Computed values

formula, case, method, remark, energy to move that O into the electrode [eV]
zero-bias MIM junction of FE ZrO2(001) (Pca2_1) with Ir(110) on both sides, "8 cation planes thick, fcc Ir strained to fit the film, abrupt single-domain model, polarization counted from cubic fluorite, polarized from bottom to top, with one O moved from the film's outermost layer into the electrode at the bottom interface, one per 80 Å², neutral cell", PBEsol with a finer k-mesh on r²SCAN+rVV10 geometries, the same calculation in r2SCAN+rVV10 missed its lab check, 4.47